According to PBEsol+SOC, Ir₂RhAl₃ (#65) (-2% biaxial strain in the (001) plane) (remark: doubtful: the average over energy may be far from the value at the Fermi level itself, and can even change the other way) has a density of electronic states g(E) within roughly 0.2 eV on either side of the Fermi level of 0.291 states/eV per atom.

At the HSE06 hybrid DFT level, MgYAlGe₂ (#156) shows a lowest zone-center optical phonon frequency (negative if imaginary) of 114.6 cm^-1.

According to HSE06 hybrid DFT, NaAlS₂ (#122) has a calculated band gap of 4.77 eV.

At the PBEsol+DMFT level, VWCN (#156) (+1.6% uniaxial strain along [11-20], other dimensions held) shows a highest long-lived on-site d-electron moment in the paramagnetic (PM) phase of 0.099 Bohr magnetons, a largest unscreened (instantaneous) d-shell local moment of 1.734 Bohr magnetons and a quasiparticle mass renormalization of 1.190.

According to r2SCAN+rVV10, MgScPt (#107) has a V/N of 18.4 Å^3/atom.

According to HSE06 hybrid DFT, MgZr₂Sn (#123) has a density of electronic states g(E) within roughly 0.2 eV on either side of the Fermi level of 0.644 states/eV per atom and an average vF of 4.625 10⁵ m/s.

According to r2SCAN meta-GGA, Pt₃Pd₆Tl₂Cd (#12) has a density of 14.72 g/cm³, a mean distance to the closest neighbouring atom of 2.818 Å, a unit cell dimension a of 9.682 Å, a b-axis length of 5.821 Å, a lattice constant c of 6.999 Å and a conventional-cell β of 93.23 degrees.

At the SevenNet-0 (machine-learned potential) level, ZrV₂C₂ (#166) shows a V/N of 12.1 Å^3/atom.